Computed values

compound & space group & method & remark & net magnetic moment μ [μB per atom] \\
\hline
Tb$_2$Fe$_{17}$C & C2/m & DFT-r2SCAN & 4f moments left out & 2.11 \\